HfTaSnSe6 (Cm, no. 8) was studied in TM (remark: doubtful: it includes the strain energy of another functional's geometry), where its formation energy per atom equals -0.85 eV per atom.

A (100) thin film of YCu2Si2 (t ≈ 8 Å, outermost Cu atoms replaced with Ni) was studied in HSE06, where its vacuum work function equals 4.25 eV.

the (1 0 0) Sr2OPo surface (P4/nmm, no. 129) (film thickness 9.6 Å) was studied in r2SCAN, where its IP equals 3.73 eV.

Within r2SCAN, MnVSb2O8 (Cmmm, no. 65) is found to have a formation energy per atom of -1.90 eV per atom.

Within HSE06, Pt incorporated on the Ru sublattice (Pt_Ru) (site 5 of 5) in RuIr (Cm, no. 8) (substituted fraction x = 1/15) (remark: doubtful: it includes the strain energy of another functional's geometry) is found to have a substitution energy E_sub of 0.42 eV.

Ba4In4AsP3 (Pm, no. 6) was studied in rMS-RPBEl, where its average DOS within approximately ±0.4 eV of the Fermi level equals 0.186 states/eV per atom.

Within HSE06, CdO (P3m1, no. 156) is found to have a computed max. energy gap near EF of 1.069 eV and a computed HOMO-LUMO gap of 1.069 eV. Measurements on CdO (Fm-3m) find an optical gap of 2.5 eV (direct).

Within r2SCAN, TiNb3Mo2Al4 (P1, no. 1) is found to have a cell volume per atom of 16.3 Å^3/atom.